wurtzite SiC, substitutional tantalum impurity at the silicon site by the study of a defect in HSE06 (with r2SCAN's lattice and size correction) -> HSE06 trap depth of the deepest defect level, relative to the nearest band edge 0.76 eV, HSE06 tantalum donor ionization energy 0.76 eV